Computed values

Within r2SCAN+rVV10, hexagonal Sb<sub>3</sub>OSe<sub>3</sub> (space group No. 176) is found to have a density of 5.62 g/cm³, an energy above competing phases of 139 meV/atom, a cohesive energy of 3.15 eV/atom and a states at Fermi level of 0.20 per eV per atom.

Within r2SCAN+rVV10, monoclinic RbV<sub>3</sub>O<sub>8</sub> (space group No. 11) is found to have a density of 3.80 g/cm³, an energy above competing phases of -14 meV/atom and a cohesive energy of 5.77 eV/atom.

Within r2SCAN meta-GGA, Lu5Ni2Sb (space group I4/mcm) is found to have a density of 10.34 g/cm³, an energy above competing phases of 1 meV/atom, a cohesive energy of 4.75 eV/atom and a states at Fermi level of 0.75 per eV per atom.

Within r2SCAN+rVV10, monoclinic CuMgInTe<sub>3</sub> (space group No. 8) is found to have a density of 5.22 g/cm³, an energy above competing phases of 27 meV/atom and a cohesive energy of 3.22 eV/atom.

orthorhombic NiRh<sub>2</sub> (space group No. 62) was studied in r2SCAN meta-GGA, where its density equals 11.34 g/cm³, its energy above competing phases equals 37 meV/atom, its cohesive energy equals 5.14 eV/atom and its states at Fermi level equals 1.15 per eV per atom.

Within r2SCAN meta-GGA, monoclinic HfZr<sub>2</sub>C<sub>2</sub> (space group No. 12) is found to have a density of 8.27 g/cm³, an energy above competing phases of 3 meV/atom, a cohesive energy of 7.50 eV/atom and a states at Fermi level of 0.37 per eV per atom.

rhombohedral Zr<sub>2</sub>AsTe (space group No. 160) was studied in r2SCAN meta-GGA, where its density equals 7.08 g/cm³, its energy above competing phases equals 69 meV/atom, its cohesive energy equals 5.25 eV/atom and its states at Fermi level equals 0.58 per eV per atom.

Within r2SCAN meta-GGA, GaAl3N4 (space group Pm) is found to have a density of 4.03 g/cm³, an energy above competing phases of 4 meV/atom and a cohesive energy of 5.48 eV/atom.

Within OFR2, Ni2Ru (space group Immm) is found to have a density of 10.56 g/cm³ and a states at Fermi level of 1.44 per eV per atom.

Within r2SCAN+rVV10, orthorhombic SrZrF<sub>6</sub> (strontium hexafluorozirconate) (space group No. 67) is found to have a density of 4.47 g/cm³, an energy above competing phases of -3 meV/atom and a cohesive energy of 5.86 eV/atom.

tetragonal Ag<sub>2</sub>CuAsS<sub>4</sub> (space group No. 82) was studied in r2SCAN+rVV10, where its density equals 4.85 g/cm³, its energy above competing phases equals 22 meV/atom and its cohesive energy equals 3.41 eV/atom.

orthorhombic Mg<sub>2</sub>InPN<sub>4</sub> (space group No. 31) was studied in r2SCAN meta-GGA, where its density equals 4.38 g/cm³, its energy above competing phases equals 8 meV/atom and its cohesive energy equals 4.41 eV/atom.

trigonal Cd<sub>3</sub>Te<sub>2</sub>S (space group No. 156) was studied in r2SCAN meta-GGA, where its density equals 5.44 g/cm³, its energy above competing phases equals 46 meV/atom and its cohesive energy equals 2.39 eV/atom.

Within HSE06+D3, tetragonal In<sub>2</sub>BiP (space group No. 122) is found to have a density of 6.52 g/cm³ and an energy above competing phases of 69 meV/atom.

Within r2SCAN meta-GGA, GdIrGa5 (space group P4/mmm) is found to have a density of 9.06 g/cm³, an energy above competing phases of 13 meV/atom, a cohesive energy of 4.21 eV/atom and a states at Fermi level of 0.26 per eV per atom.

tetragonal Hf<sub>2</sub>SiAs<sub>3</sub> (space group No. 115) was studied in r2SCAN meta-GGA, where its density equals 9.33 g/cm³, its energy above competing phases equals 11 meV/atom, its cohesive energy equals 5.13 eV/atom and its states at Fermi level equals 0.27 per eV per atom.